At the MS2 level, Pd2Ni2GeSi3 (Pm) shows a near-Fermi-level density of states (DOS, window half-width ≈ 0.2 eV) of 0.289 states/eV per atom.
At the r2SCAN level, CoPtPd2Si4 (Pm) shows a near-Fermi-level density of states (DOS, window half-width ≈ 0.2 eV) of 0.225 states/eV per atom.
According to WC, ZrPtGe2 (Pmn21) has a near-Fermi-level density of states (DOS, window half-width ≈ 0.2 eV) of 0.411 states/eV per atom.
According to WC, ZnTiAg2 (Fm-3m) has a near-Fermi-level density of states (DOS, window half-width ≈ 0.2 eV) of 0.492 states/eV per atom and a Fermi-surface average of vF of 4.163 10⁵ m/s.
According to BLYP, CuZnO2 (Cm) has a near-Fermi-level density of states (DOS, window half-width ≈ 0.2 eV) of 0.804 states/eV per atom and a maximum site-projected spin moment of 0.005 μ_B.
According to PBE, Sn2CdSeTe2 (P3m1) (remark: doubtful) has a near-Fermi-level density of states (DOS, window half-width ≈ 0.2 eV) of 0.049 states/eV per atom.
According to PBEsol, ordered In0.8Al0.2P0.4Sb0.6 (R3m) (remark: doubtful) has a near-Fermi-level density of states (DOS, window half-width ≈ 0.2 eV) of 0.038 states/eV per atom.
At the AM05 level, ZrTaN2 (P4/mmm) shows a near-Fermi-level density of states (DOS, window half-width ≈ 0.2 eV) of 0.397 states/eV per atom and a Fermi-surface average of vF of 9.213 10⁵ m/s.
According to PBEsol, Hf2TaTiSi4 (Pm) has a near-Fermi-level density of states (DOS, window half-width ≈ 0.2 eV) of 0.415 states/eV per atom.
At the LDA level, ordered Zr0.25Ti0.75Si0.75Ge0.25 (Pm) (ε_biax = +1.2% in the (001) plane) shows a near-Fermi-level density of states (DOS, window half-width ≈ 0.2 eV) of 0.389 states/eV per atom.
According to PBEsol, NiIr (Pm-3m) (at p = 1.5 GPa) has a near-Fermi-level density of states (DOS, window half-width ≈ 0.2 eV) of 1.154 states/eV per atom, a Fermi-surface average of vF of 4.060 10⁵ m/s, an elastic stiffness constant C11 of 312.0 GPa, an elastic stiffness constant C12 of 320.8 GPa and an elastic stiffness constant C44 of 227.1 GPa.
At the r2SCAN level, RbIn3Se2 (P6/mmm) shows a near-Fermi-level density of states (DOS, window half-width ≈ 0.2 eV) of 0.296 states/eV per atom.
At the rev-vdW-DF2 level, Zr3CN2 (P-3m1) (ε_biax = +0.75% in the (11-20) plane) shows a near-Fermi-level density of states (DOS, window half-width ≈ 0.2 eV) of 0.315 states/eV per atom.
According to PBE+D3(BJ), KCuInS3 (Imm2) has a near-Fermi-level density of states (DOS, window half-width ≈ 0.2 eV) of 0.374 states/eV per atom.
At the r2SCAN level, CuMg4As3 (P-6m2) shows a near-Fermi-level density of states (DOS, window half-width ≈ 0.2 eV) of 0.100 states/eV per atom.
At the RPBE level, TiVGe4 (F222) (ε_biax = -2.4% in the (001) plane) shows a near-Fermi-level density of states (DOS, window half-width ≈ 0.2 eV) of 0.378 states/eV per atom.
At the LDA level, Pb4SiC3 (P3m1) (at p = 4 GPa) shows a near-Fermi-level density of states (DOS, window half-width ≈ 0.2 eV) of 0.254 states/eV per atom.
At the rSCAN level, ZrTiGe2Si2 (C2) shows a near-Fermi-level density of states (DOS, window half-width ≈ 0.2 eV) of 0.337 states/eV per atom.
At the WC level, Co2AgAl (P-6m2) shows a near-Fermi-level density of states (DOS, window half-width ≈ 0.2 eV) of 1.215 states/eV per atom, a Fermi-surface average of vF of 2.136 10⁵ m/s, a spin polarisation of the electronic states near the Fermi level of -57.58 % and a maximum site-projected spin moment of 1.128 μ_B.
According to PBE, NaAu (Fd-3m) has a near-Fermi-level density of states (DOS, window half-width ≈ 0.2 eV) of 0.320 states/eV per atom.
At the WC level, HfTiN2 (C2/m) shows a near-Fermi-level density of states (DOS, window half-width ≈ 0.2 eV) of 0.330 states/eV per atom.
At the r2SCAN level, zinc-blende GaBi shows a near-Fermi-level density of states (DOS, window half-width ≈ 0.2 eV) of 0.076 states/eV per atom.
According to optB88-vdW, delta′-NbN (uniaxial strain ∥ [0001]: +1%) has a near-Fermi-level density of states (DOS, window half-width ≈ 0.2 eV) of 0.198 states/eV per atom, a Fermi-surface average of vF of 4.184 10⁵ m/s, an energy relative to the unstrained structure of 1.841 meV/atom and a uniaxial normal stress (compression negative) of 5.505 GPa.
According to r2SCAN, ordered TiSi0.5Ge1.5 (C2) has a near-Fermi-level density of states (DOS, window half-width ≈ 0.2 eV) of 0.335 states/eV per atom.